Calculated properties

[HISS] an O vacancy with added H and OH near the interface of SiO2 on Si(001) (model 3), 0.4 Å into the amorphous SiO2 from interface 1 (remark: one site in one model; a lower structure may be missing; its depth differs with its charge; not checked against measurements): binding energy (positive if bound) relative to a free H atom and a free OH radical (charge +2 before and after) = 7.75 eV, binding energy (positive if bound) relative to a free H atom and a free OH radical (charge 0 before and after) = 6.65 eV, binding energy (positive if bound) relative to a free H atom and a free OH radical (Fermi level at the VBM of Si) = 6.65 eV, binding energy (positive if bound) relative to a free H atom and a free OH radical (Fermi level at mid-gap of Si) = 6.65 eV, binding energy (positive if bound) relative to a free H atom and a free OH radical (Fermi level at the CBM of Si) = 6.65 eV
[r2SCAN] regular Si-Si bond with added H and OH near the interface of SiO2 on Si0.5Ge0.5(001) strained to Si, 1.6 angstroms inside the Si0.5Ge0.5 from interface 1 (remark: one site in one model; a lower structure may be missing; its depth differs with its charge; not checked against measurements): binding energy (positive if bound) relative to a free H atom and a free OH radical (charge 0 before and after) = 5.62 eV, binding energy (positive if bound) relative to a free H atom and a free OH radical (Fermi level at the VBM of Si0.5Ge0.5) = 5.62 eV, binding energy (positive if bound) relative to a free H atom and a free OH radical (Fermi level at mid-gap of Si0.5Ge0.5) = 5.62 eV, binding energy (positive if bound) relative to a free H atom and a free OH radical (Fermi level at the CBM of Si0.5Ge0.5) = 5.62 eV